First-principles data

## NbAgCo4 (F-43m)
PET-OMat-S (machine-learned potential) results
lowest Γ-point phonon frequency excluding acoustic modes (imaginary reported as negative): 122.2 cm⁻¹

## MgSi4 (I4/m)
LDA results
volume: 15.4 Å3/atom

## Mn3Co4Pb (I4/mmm)
r²SCAN results
lowest Γ-point phonon frequency excluding acoustic modes (imaginary reported as negative): 126.6 cm⁻¹

## ordered MoS0.5SeTe0.5 (R3m), (0001)-plane biaxial strain: -1.2%
MS0 results
computed minimum direct energy gap: 0.816 eV

## ordered Mn3Al0.5Ga0.5N (Fm-3m)
PET-OMat-S (machine-learned potential) results
lowest Γ-point phonon frequency excluding acoustic modes (imaginary reported as negative): 100.0 cm⁻¹

## AlBNP (Pmc2_1), (100)-plane biaxial strain: -1.5%
r²SCAN results
lattice parameter a: 3.252 Å
unit-cell edge length b: 5.628 Å
cell parameter along the c axis: 4.945 Å
ρ: 3.038 g cm⁻³
⟨dNN⟩: 1.768 Å
shortest Al–neighbor distance in the first coordination shell: 1.902 Å

## Ca6HfO8 (Fm-3m)
MACE-MPA-0 (machine-learned potential) results
enthalpy of formation: -3.25 eV atom⁻¹

## TiNbCo6 (P4/mmm)
GGA-PBEsol results
bulk modulus: 217 GPa